Computed values

binary-encounter-Bethe (BEB) theory on G0W0 levels//ωB97X-D3(BJ) predicts that gaseous BH2(NMe2) (name: (dimethylamino)borane) (remark: not checked against measurements) has an incident electron energy at maximum ionization cross section of 74 eV.